At the GGA-PBE level, a two-dimensional crystal of TeMoO₆ (remark: doubtful) shows a vacuum work function of 9.34 eV. According to GGA-PBE, BaCaTi2O6 [P-6m2] has an enthalpy of formation of -2.86 eV per atom. According to rev-vdW-DF2, W₂SSe₃ [P3m1] has an E − E(P3̄m1 order, 20% unlike pairs) of -0.898 meV per atom. According to BLYP, Y₃AlO₆ [R3] (with the lattice vectors of In₃AlO₆) has a computed band gap of 5.20 eV. According to GGA-PBE, WTiC₂ [P6̄m2] has a V/N of 12.0 Å3/atom. At the PBEsol+D3 level, SnGeSi₂O₈ [Cmm2] shows an electron effective mass of 0.31 m_e. At the SevenNet-l3i5 (machine-learned potential) level, ScGaN₂ [P4/mmm] shows a Voigt–Reuss–Hill shear modulus of 119.5 GPa, a polycrystalline Young's modulus (Hill) of 300.8 GPa, an elastic constant C11 of 388.8 GPa, an elastic constant C12 of 106.5 GPa, an elastic constant C13 of 141.6 GPa and an elastic constant C33 of 318.1 GPa. According to DFT-LDA, InAgS [Cmme] has a mass density of 5.124 g/cm³, a mean distance to the closest neighbouring atom of 2.435 Å, an a-axis length of 5.742 Å, a b-axis length of 9.915 Å, a lattice parameter c of 5.800 Å and a mean distance between the silver site and the 2 closest atoms of 2.294 Å. According to r²SCAN, InGa₂Sb₃ [P3m1] has a V/N of 30.8 Å3/atom. At the GGA-PBE level, SrPbZr₂O₆ [P4/mmm] shows a computed minimum direct energy gap of 3.137 eV. At the r²SCAN level, WZ GaAs (uniaxial [0001] strain of +0.75%) shows a strain energy of 0.601 meV per atom and a uniaxial stress σ (positive in tension) of 1.147 GPa. According to rVV10, W₃MoSe₇Te [Cm] ([001]–[010] shear strain: +1.12%) has a computed minimum direct energy gap of 1.151 eV. According to PBE+D3(BJ), GeBi₂I₂ [R3̄m] (ε_biax = -2.4% in the (0001) plane) (remark: doubtful) has a density of states N(E) averaged over approximately EF ± 0.2 eV of 0.028 states/eV per atom. According to RPBE, Ni₄FeRu₃ [R3̄m] (7.5 GPa) has a V/N of 12.1 Å3/atom. At the HSE06@PBE level, cubic PbZrO₃ [Pm3̄m] (relaxed from Pmmm) shows a computed minimum direct energy gap of 3.495 eV. At the GGA-PBEsol level, Zr₃GeO₈ [Pmm2] shows an electron effective mass of 0.49 m_e.